Simulation summary

[HSE06@PBE] LiSi2N3 [Cmc21], (110) surface, 4.6 Å film: electron affinity (EA) = 1.60 eV
[DFT (LDA)] aluminum, (001)-oriented slab, about 10 Å thick, with Ni for the outermost Al: workfunction = 4.63 eV
[DFT-r2SCAN] SnSiO4 [Cmmm], (010) surface, 13.0 Å film: ionization potential (IP) = 7.61 eV
[DFT-PBEsol] Mg2AsCl [P3m1], S_Cl center, under -1.2% of biaxial strain in the (0001) plane (on the ordered crystal's own axes), 1 in 9: length of lattice vector a = 3.984 Å, lattice constant c = 6.571 Å, mean dopant–nearest-neighbour distance = 2.408 Å, ΔV_atom/V_atom = 0.489 %
[DFT-PBE] rutile VO2 [P42/mnm], (100) surface, 6.9 Å film: electronic density of states near the Fermi level (within about 0.2 eV) = 0.412 states/eV per atom, spin polarization ratio near the Fermi energy = 95.66 %, largest local magnetic moment (spin contribution) = 1.486 μB
[DFT-PBE] Al4GaAs4Sb [R3m], (11-20) facet, 4.1 Å film: ionization potential (IP) = 5.31 eV
[DFT (LDA)] zinc-blende hafnium carbide, (110) facet, 3.6 Å film: ionization potential (IP) = 4.10 eV
[DFT-PBE] Pd2AgLi3H4 [Amm2] (remark: doubtful: it relaxed to a cell whose proportions differ from the given one's by over 8%): E_form = -0.31 eV atom⁻¹
[DFT-PBE] Al4GaPAs4 [R3m], (11-20) facet, 6.0 Å film: surface energy = 0.75 J/m^2
[WC] LaSb2 [Cmce], (110) surface, 6.6 Å film: electronic density of states near the Fermi level (within about 0.2 eV) = 0.396 states/eV per atom
[DFT-r2SCAN] GaInSe2 [I4/mcm]: V/N = 26.1 Å³ per atom
[DFT (LDA)] Si3Ge3N8 [R-3m]: electron band mass = 0.32 m₀
[HSE06@PBE] Ge2NI [Pmn21]: computed band-gap energy = 1.25 eV
[DFT (LDA)] GeSi2N4 [R3m], neutral Va_N center (site 1 of 4), 28-atom cell, from the pure elements: energy of formation = 3.65 eV
[DFT-r2SCAN] Sn2CdBeP4 [I-4], In_Sn center (site 1 of 2), 1 in 8: computed max. energy gap near EF = 1.114 eV, computed electronic gap between occupied and empty levels = 0.000 eV
[DFT-PBEsol] Heusler AlMn2V, (110) facet, 8.1 Å film (remark: doubtful): average nearest-neighbour interatomic distance = 2.426 Å, film thickness measured between the outermost atomic centers = 6.444 Å, minimum distance between any two atoms = 2.350 Å